First-principles data

At the r2SCAN with HSE06 band edges level, Ce_Cd in cadmium silicon phosphide chalcopyrite (growth conditions most conducive to defect formation) shows a formation energy with Fermi level at valence band top (charge +2) of 0.86 eV, a formation energy with Fermi level at valence band top (charge +1) of 0.74 eV, a formation energy with Fermi level at valence band top (charge 0) of 2.67 eV, a formation energy with Fermi level at valence band top (charge -1) of 4.93 eV and a formation energy with Fermi level at valence band top (charge -2) of 7.31 eV.

According to r2SCAN+rVV10 with HSE06 band edges, N on Te's site in Sr3TeS2 (space group Immm) has an emission width at 300 K (electron capture at charge 0) of 0.48 eV.